First-principles data

DFT (r2SCAN) predicts that Na3PO4 (space group P-43n) has a net magnetic moment μ of 0.0 μB per atom.

DFT (r2SCAN) predicts that Co2CaSrN2 (space group Pmmm) has a maximum local magnetic moment of 1.36 μ_B, a saturation magnetisation μ_0M_s of 0.00 T and an energy of the lowest non-ferromagnetic order relative to the ferromagnetic state of -321 meV per magnetic atom.